Computed values

## AgCuO₄Rh₂ in #166
r2SCAN results
net moment: 0.00 μB per atom

## Cl₆GeRb₂ in #225
r2SCAN+rVV10 results
net moment: 0.00 μB per atom

## KTe₆Ti₃ in #162
r2SCAN+rVV10 results
remark: the magnetic order is undecided
net moment: 0.12 μB per atom

## As₃B₂K₃ in #63
HSE06 results
net moment: 0.00 μB per atom

## Bi₂LuZr in #166
r2SCAN results
remark: the magnetic order is undecided
net moment: 0.07 μB per atom

## AgAl₄Cs₃O₈ in #63
r2SCAN results
net moment: 0.00 μB per atom

## CRe₂ in #160
vdW-DF-cx results
net moment: 0.00 μB per atom

## KCa3GaAl2Ge3O14 in Cm
r2SCAN+rVV10 results
net moment: 0.00 μB per atom

## BiHfO₆V in #18
r2SCAN results
net moment: 0.00 μB per atom

## Ag₃Cu₃P₁₂Si₆Sn₄ in #160
r2SCAN results
net moment: 0.00 μB per atom

## hexagonal ditungsten trinitride
r2SCAN+rVV10 results
net moment: 0.00 μB per atom

## InMgNbRu in #216
r2SCAN+rVV10 results
net moment: 0.00 μB per atom

## InPS₂Zn₂ in #44
r2SCAN+rVV10 results
net moment: 0.00 μB per atom

## Ca₃K₄LaMn₈Sb₄Sn₄ in #99
r2SCAN results
remark: the magnetic order is undecided
net moment: 0.03 μB per atom

## BaO₈Sr₂V₂ in #166
r2SCAN+rVV10 results
net moment: 0.00 μB per atom

## AsS₅Tm₅ in #12
r2SCAN results
remark: 4f moments left out
net moment: 0.00 μB per atom

## CrFe₂LiO₈V₂ in #96
r2SCAN+U results
net moment: 0.21 μB per atom

## CuPt3O4 in Pmna
r2SCAN+rVV10 results
net moment: 0.00 μB per atom

## BaF₄OTi in #5
r2SCANh results
net moment: 0.00 μB per atom

## Ca₂Ge₂Mg in #127
r2SCAN results
net moment: 0.08 μB per atom

## GaLaN₂ in #122
r2SCAN results
net moment: 0.00 μB per atom

## Be₂PoSe in #122
HSE06 results
net moment: 0.00 μB per atom

## cubic barium zirconate in #221
r2SCAN+rVV10 results
net moment: 0.00 μB per atom

## N₈TaZr₇ in #194
r2SCAN results
net moment: 0.00 μB per atom